Calculated properties

Experiment gives TeO2 (P41212) a density of 5.9 g/cm³ and a cohesive energy of 241.8 kcal/mol, or 3.495 eV per atom. r²SCAN gives orthorhombic tellurium dioxide (Pbcn) a ρ of 4.96 g cm⁻³, a signed distance to the hull of all other phases (positive above) of 18 meV atom⁻¹ and a cohesive energy Ec of 3.69 eV per atom. r²SCAN predicts that orthorhombic B6GaMn22 (Imm2) has a ρ of 6.78 g cm⁻³, a signed distance to the hull of all other phases (positive above) of 67 meV atom⁻¹, a cohesive energy Ec of 3.98 eV per atom and a density of states at the Fermi level of 0.57 per eV per atom. r²SCAN predicts that monoclinic GeO4Tc (P21/c) has a ρ of 6.34 g cm⁻³, a signed distance to the hull of all other phases (positive above) of 21 meV atom⁻¹ and a cohesive energy Ec of 5.28 eV per atom. r2SCAN+rVV10 gives monoclinic MgO6SnZr2 (P21/c) a ρ of 5.53 g cm⁻³, a signed distance to the hull of all other phases (positive above) of 73 meV atom⁻¹ and a cohesive energy Ec of 6.54 eV per atom. r²SCAN predicts that pyrochlore calcium pyroantimonate has a ρ of 5.23 g cm⁻³, a signed distance to the hull of all other phases (positive above) of 27 meV atom⁻¹ and a cohesive energy Ec of 4.98 eV per atom. r²SCAN gives cubic Pd3Se4 (Fd-3m) a ρ of 7.19 g cm⁻³, a signed distance to the hull of all other phases (positive above) of 36 meV atom⁻¹, a cohesive energy Ec of 3.53 eV per atom and a density of states at the Fermi level of 0.46 per eV per atom. r2SCAN+rVV10 predicts that triclinic AgAu2BiO (P-1) has a ρ of 13.25 g cm⁻³, a signed distance to the hull of all other phases (positive above) of 52 meV atom⁻¹, a cohesive energy Ec of 3.67 eV per atom and a density of states at the Fermi level of 0.20 per eV per atom. r²SCAN predicts that monoclinic O5Sc6 (C2/m) has a ρ of 4.37 g cm⁻³, a signed distance to the hull of all other phases (positive above) of 72 meV atom⁻¹, a cohesive energy Ec of 6.34 eV per atom and a density of states at the Fermi level of 0.47 per eV per atom. In experiments on Sc2S3 (Fddd), the density is 2.897 g/cm³ (pycnometry) and the cohesive energy is 5.71 eV per atom (heats of formation). r²SCAN gives orthorhombic scandium(III) sulfide (Fddd) a ρ of 2.89 g cm⁻³, a signed distance to the hull of all other phases (positive above) of -126 meV atom⁻¹ and a cohesive energy Ec of 5.57 eV per atom. r²SCAN gives monoclinic Al2Cd4Li5S12V (Pm) a ρ of 3.08 g cm⁻³, a signed distance to the hull of all other phases (positive above) of 26 meV atom⁻¹ and a cohesive energy Ec of 3.63 eV per atom. r²SCAN gives monoclinic MgO4Zn3 (Cm) a ρ of 5.00 g cm⁻³, a signed distance to the hull of all other phases (positive above) of 25 meV atom⁻¹ and a cohesive energy Ec of 4.13 eV per atom. r²SCAN predicts that tetragonal HgLiPb2 (P4mm) has a ρ of 10.46 g cm⁻³, a signed distance to the hull of all other phases (positive above) of 8 meV atom⁻¹, a cohesive energy Ec of 2.10 eV per atom and a density of states at the Fermi level of 0.40 per eV per atom. r²SCAN predicts that trigonal LaN3Sc2 (P-3m1) has a ρ of 5.53 g cm⁻³, a signed distance to the hull of all other phases (positive above) of 178 meV atom⁻¹ and a cohesive energy Ec of 6.18 eV per atom. r²SCAN predicts that rhombohedral MnMo2W2 (R-3m) has a ρ of 13.27 g cm⁻³, a signed distance to the hull of all other phases (positive above) of 88 meV atom⁻¹, a cohesive energy Ec of 6.00 eV per atom and a density of states at the Fermi level of 0.51 per eV per atom. r²SCAN predicts that triclinic IO6RuSr2 (P-1) has a ρ of 5.32 g cm⁻³, a signed distance to the hull of all other phases (positive above) of 56 meV atom⁻¹ and a cohesive energy Ec of 4.65 eV per atom. r²SCAN predicts that monoclinic MnN5Zr3 (C2/m) has a ρ of 6.35 g cm⁻³, a signed distance to the hull of all other phases (positive above) of 37 meV atom⁻¹, a cohesive energy Ec of 6.41 eV per atom and a density of states at the Fermi level of 0.09 per eV per atom. r2SCAN+rVV10 gives orthorhombic O5Pb3Zr (Pca21) a ρ of 8.37 g cm⁻³, a signed distance to the hull of all other phases (positive above) of 34 meV atom⁻¹ and a cohesive energy Ec of 5.36 eV per atom. r²SCAN predicts that rhombohedral Fe6MoTa2 (R-3m) has a ρ of 10.95 g cm⁻³, a signed distance to the hull of all other phases (positive above) of 50 meV atom⁻¹, a cohesive energy Ec of 5.53 eV per atom and a density of states at the Fermi level of 0.68 per eV per atom. r²SCAN gives BaCr2SnS5 (P-1) a ρ of 3.90 g cm⁻³, a signed distance to the hull of all other phases (positive above) of 23 meV atom⁻¹ and a cohesive energy Ec of 4.25 eV per atom. In the lab, MnS2 (hauerite, Pa-3) shows a density of 3.5 g/cm³. r2SCAN+rVV10 predicts that trigonal manganese disulfide (P-3m1) has a ρ of 3.62 g cm⁻³, a signed distance to the hull of all other phases (positive above) of -48 meV atom⁻¹ and a cohesive energy Ec of 4.00 eV per atom. r2SCAN+rVV10 gives tetragonal B2S2Se (I-42d) a ρ of 2.85 g cm⁻³, a signed distance to the hull of all other phases (positive above) of -5 meV atom⁻¹ and a cohesive energy Ec of 4.69 eV per atom. r²SCAN gives Ni4Ge3Si (P21/m) a ρ of 7.71 g cm⁻³, a signed distance to the hull of all other phases (positive above) of 21 meV atom⁻¹, a cohesive energy Ec of 4.67 eV per atom and a density of states at the Fermi level of 0.27 per eV per atom. r2SCAN+rVV10 gives orthorhombic AgBSe2 (Pna21) a ρ of 6.02 g cm⁻³ and a cohesive energy Ec of 3.83 eV per atom. r2SCAN+rVV10 predicts that monoclinic RhS4V (C2/m) has a ρ of 3.91 g cm⁻³, a signed distance to the hull of all other phases (positive above) of 126 meV atom⁻¹ and a cohesive energy Ec of 4.56 eV per atom.